formula, system, theory, interatomic distance R(H-F) of the incipient bond [Å], MBO of the forming H–F bond
transition state for conversion of SiF3OH and H2O into SiF2(OH)2 and HF by homogeneous vapor-phase protonolysis, singlet reaction channel, ωB97X-D3(BJ), 1.23, 0.38